DFT results

According to PBE, orthorhombic CoLuB4 [Pbam, no. 55] has a net spin moment of 0.0 Bohr magnetons per atom.
According to TPSS, tetragonal NiPt2Fe [P4/mmm, no. 123] has a net spin moment of 1.2 Bohr magnetons per atom.
According to PBEsol, orthorhombic Pd3Co3Fe2 [Fmmm, no. 69] has a net spin moment of 1.5 Bohr magnetons per atom.
According to PBEsol, monoclinic VTiNb2O8 [Cm, no. 8] (+1.5% uniaxial strain along [010], other dimensions held) has a net spin moment of 0.2 Bohr magnetons per atom.
According to PBE, WCrO4 [P-421m] has a net spin moment of 0.0 Bohr magnetons per atom.
According to HSE06+D3(BJ), EuYN2 [P-6m2] (at 5 GPa) has a net spin moment of 1.5 Bohr magnetons per atom.
At the PBEsol level, FeNi3 [Pm-3m] (on the lattice of FePd3) shows a net spin moment of 1.3 Bohr magnetons per atom. Experimentally, unstrained Fe0.25Ni0.75 (alloy, Fm-3m) has a saturation moment per atom of 1.15 μB (single crystal, 300 K, disordered, volume magnetization).
At the PBE level, orthorhombic Ni4Ba3P4 [Immm, no. 71] shows a net spin moment of 0.0 Bohr magnetons per atom.
According to rev-vdW-DF2, hexagonal VMoTe4 [P-6m2, no. 187] (-0.75% biaxial strain in the (0001) plane) has a net spin moment of 0.1 Bohr magnetons per atom.
According to optB88-vdW, β-H2CoO2 (-1.6% biaxial strain in the (0001) plane) has a net spin moment of 0.6 Bohr magnetons per atom.
At the PBE level, hexagonal FeSc2O3S [P-6m2, no. 187] shows a net spin moment of 0.6 Bohr magnetons per atom.
According to PBE+U, triclinic V2In2K2O7 [P1, no. 1] has a net spin moment of 0.3 Bohr magnetons per atom.
At the PBE level, orthorhombic MnW [Cmmm, no. 65] shows a net spin moment of 0.6 Bohr magnetons per atom.
According to HSE06, trigonal VScI6 [P-31m, no. 162] has a net spin moment of 0.2 Bohr magnetons per atom.
According to r²SCAN, Sr5V2Mn3O15 [P1] has a net spin moment of 0.0 Bohr magnetons per atom.
According to LDA, layered perovskite Sr2RuO4 [I4/mmm] (+2% uniaxial strain along [100]) has a net spin moment of 0.0 Bohr magnetons per atom.
According to r²SCAN, trigonal V2Ta2Sr5O15 [P-3m1, no. 164] has a net spin moment of 0.0 Bohr magnetons per atom.
At the PBE level, orthorhombic VHfO4 [Cmmm, no. 65] (+1.6% uniaxial strain along [100], other dimensions held) shows a net spin moment of 0.2 Bohr magnetons per atom.
At the r²SCAN level, tetragonal In2EuSi2 [P4mm, no. 99] shows a net spin moment of 1.4 Bohr magnetons per atom.
At the PBEsol level, tetragonal CrTlF3 [P4/mmm, no. 123] (on the lattice of KCrF3) shows a net spin moment of 0.8 Bohr magnetons per atom.
According to rev-vdW-DF2, SnVMoSe6 [P3m1] has a net spin moment of 0.1 Bohr magnetons per atom.
At the PBEsol level, orthorhombic Co11HfY [Imm2, no. 44] (+3.38% shear strain between [001] and [010]) shows a net spin moment of 1.1 Bohr magnetons per atom.
According to PBE+U, TiYAl2O6 [Imm2] has a net spin moment of 0.1 Bohr magnetons per atom.
According to PBEsol, tetragonal RuSnSr2O6 [I4/m, no. 87] has a net spin moment of 0.2 Bohr magnetons per atom.
According to PBE, 3R-silver chromium dioxide (remark: not the ground state) has a net spin moment of 0.8 Bohr magnetons per atom.
According to PBE, hexagonal LaTm [P-6m2, no. 187] (+1.12% shear strain between [1-100] and [11-20]) has a net spin moment of 0.6 Bohr magnetons per atom.
At the PBE level, Mn2IrPd [C2/m] (+1% biaxial strain in the (001) plane) shows a net spin moment of 0.0 Bohr magnetons per atom.
At the PBEsol level, rhombohedral CoRh [R-3m, no. 166] (remark: not the ground state) shows a net spin moment of 0.9 Bohr magnetons per atom.
At the WC level, TaNb4VN6 [P4/mmm] (at 10 GPa) shows a net spin moment of 0.1 Bohr magnetons per atom.
At the r²SCAN level, tetragonal Pd6PtCo7 [P4/mmm, no. 123] shows a net spin moment of 1.2 Bohr magnetons per atom.
According to LDA, hexagonal Ru4GeSi [P-6m2, no. 187] has a net spin moment of 0.0 Bohr magnetons per atom.
According to HSE06, antiperovskite InCo3N has a net spin moment of 0.6 Bohr magnetons per atom.